Calculations on HfScZr6 [P-6m2] with DFT (r2SCAN) yield a density of states within about 0.4 eV of the Fermi level of 0.853 states/eV per atom.
With vdW-DF3-opt1, we obtain for the neutral N(i) defect in MoNbPt14 [P4/mmm] (vs. pure elements, 32 atoms/cell) (remark: doubtful: it includes the strain energy of another functional's geometry) a defect formation energy of 2.05 eV.
With MACE-MPA-0 (machine-learned potential), we obtain for the Ta(Nb) defect in MoNbSe2Te2 [P-6m2] (1 of 4 replaced) (remark: doubtful: it includes the strain energy of another functional's geometry) a substitution energy of 0.16 eV.
As measured, bulk Ga (Cmce) has a band gap of 0 eV (a metal, no gap). Calculations on the (010) Ga surface [Cmcm] (12.0 Å thick film) with DFT (r2SCAN) yield a computed band gap of 0.00 eV.
Calculations on the neutral Al(Mn) defect (next to 6 Mn) in AlHf3Mn8 [P3m1] (36-atom supercell) with DFT-PBEsol yield a density of states within about 0.4 eV of the Fermi level of 1.138 states/eV per atom and a spin polarisation near the Fermi level of 0.93 %.
With r2SCAN+rVV10, we obtain for the neutral Mn(Pt) defect in IrMnPt2 [P4/mmm] (vs. pure elements, 32 atoms/cell) a defect formation energy of -0.53 eV.
With DFT-PBEsol, we obtain for As6Ba3Ir3NiRu2 [F222] a volume of 20.6 Å³/atom.
Calculations on Nb substituting for Ti in Ti2V3Fe [R-3m] (25% Nb) with DFT (r2SCAN) yield a lattice constant a of 5.019 Å, a lattice constant c of 11.65 Å, a mean distance from the doped site to its 16 nearest neighbours of 2.931 Å and a change in volume per atom of 0.748 %.
Calculations on the (010) FrHPo surface [Amm2] (6.2 Å thick film) with HISS yield an electron affinity of 1.80 eV.
With DFT-PBEsol, we obtain for Ca2NSbZn [P21/m] a volume of 21.2 Å³/atom.
With hybrid DFT (HSE06), we obtain for the (100) Ag2SnZn2 surface [P4/mbm] (11.7 Å thick film) a work function of 4.33 eV.
With PET-OMat-S (machine-learned potential), we obtain for the neutral Sc(Au) defect in AuNi2Sc [P4/mmm] (vs. pure elements, 32 atoms/cell) a defect formation energy of 0.89 eV.
With PET-OMat-S (machine-learned potential), we obtain for the neutral B(i) defect in GaMg6Zn [C2/m] (vs. pure elements, 32 atoms/cell) a defect formation energy of 1.08 eV.
With DFT (LDA), we obtain for L12 Pd3Y [Pm-3m] a density of states within about 0.2 eV of the Fermi level of 0.552 states/eV per atom and a mean Fermi velocity of 4.171 10⁵ m/s.
Calculations on the (100) CuMg2Sc surface [I4/mmm] (8.9 Å thick film) with hybrid DFT (HSE06) yield a density of states within about 0.2 eV of the Fermi level of 0.599 states/eV per atom.
Calculations on the Al(Hg) defect (site 2 of 2) in CdHgMgTe3 [P3m1] (1 of 6 replaced) with PBE0 (remark: doubtful) yield a computed widest gap near the Fermi level of 0.542 eV, a net spin moment of the cell of 0.000 μB and a largest spin moment on one atom of 0.000 μB.